Computed values

We ran r2SCAN on the HfZr$_4$C$_4$ (310) surface (I4/m, No. 87) and found that its surface energy per unit area is 1.90 J m-2.